Compound & Space group & System & Functional & Remark & Result & measured \\
\hline
ordered ZnS₀.₅Se₀.₂₅Te₀.₂₅ & C2/m, monoclinic & - & LDA & - & density of states within about 0.2 eV of the Fermi level 0.191 states/eV per atom & - \\
ordered Mg₀.₂₅Cd₀.₇₅ & I4/mmm, tetragonal & - & LDA & - & density of states within about 0.2 eV of the Fermi level 0.341 states/eV per atom; Drude plasma energy (mean over directions) 9.546 eV; Drude plasma energy (in the basal plane) 9.458 eV; Drude plasma energy (along c) 9.720 eV; resistivity times mean free path, ρλ (mean over directions) 7.873 10⁻¹⁶ Ω m²; resistivity times mean free path, ρλ (in the basal plane) 8.066 10⁻¹⁶ Ω m² & - \\
Cd2Pb2SSe3 & P3m1 & - & HSE06 & - & volume 32.6 Å³/atom & - \\
Zr2Cd3 & P4/nmm & - & LDA & doubtful & density of states within about 0.2 eV of the Fermi level 0.711 states/eV per atom & - \\
TaAu₄ & C2/m, monoclinic & - & HSE06 & - & calculated band gap 0.00 eV & - \\
NaK₂TlBr₄ & Cmmm, orthorhombic & - & LAK & - & volume 33.8 Å³/atom & - \\
CsBaN₃O₆ & R3, rhombohedral & - & r2SCAN-L & - & calculated band gap 2.38 eV & - \\
GaBP₂ & P4̄m2, tetragonal & uniaxially strained by -0.8% along [100] & EV93 & - & calculated band gap 0.64 eV & - \\
t-ZrO₂ & - & uniaxially strained by +2% along [001] & HSE06 & - & calculated smallest direct gap 5.856 eV & ZrO2 (tetragonal, P42/nmc): smallest direct gap 5.87 eV (film, nanostructure, 5 nm layers in Al2O3 nanolaminate, Al2O3 absorption subtracted, optical transmission and reflection) \\
KAgC₂ & P4/mmm, tetragonal & - & AFQMC & - & cohesive energy 4.389 eV/atom & - \\
TaNbRuN3 & Amm2 & - & GGA-PBEsol & - & volume 10.6 Å³/atom & - \\
Ti2Si & P4/nmm & - & r²SCAN & - & lattice constant a 3.649 Å; lattice constant c 7.058 Å; density 4.376 g/cm³; mean distance to the nearest neighbour 2.596 Å & - \\
Zn₂Al₂Se₅ & P3̄m1, trigonal & - & SevenNet-l3i5+D3(BJ) (machine-learned potential) & - & formation energy -0.66 eV/atom & - \\
ordered Mg₀.₄Cd₀.₄Hg₀.₂Te & R3m, rhombohedral & - & LDA & doubtful: it includes the strain energy of another functional's geometry & formation energy -0.49 eV/atom & - \\
GaAl₂B₂P₅ & R3m, rhombohedral & keeping the GaAl₂B₂As₅ lattice & r²SCAN & - & mean distance to the nearest neighbour 2.215 Å; mean distance from the P site to its first shell of neighbours 2.312 Å & - \\
Hf₂Zr₂CN₃ & Pmm2, orthorhombic & keeping the Hf₂Ti₂CN₃ lattice & GGA-PBEsol & - & electron-phonon coupling constant λ 0.469; electrons' mean free path at 300 K 10.16 nm & - \\